Calculated properties

1. free-standing Hf<sub>0.5</sub>Zr<sub>0.5</sub>O<sub>2</sub> slab (parent phase: polar orthorhombic Pca21, orientation: (001), cation layers: 6), P ∥ c, Hf/Zr layer-ordered, 1×2 supercell, passivated by 2 OH⁻ on the +P face and 2 H⁺ on the −P face, 2 Nd_Hf + 1 V_O per 53 Å², dopants in the top cation layer of the +P face: r2SCAN on r2SCAN+rVV10 geometries (remark: not checked against measurements; includes a lasting rearrangement of the host) energy of solution of Nd from hexagonal Nd<sub>2</sub>O<sub>3</sub>, releasing monoclinic HfO<sub>2</sub> -0.638 eV per Nd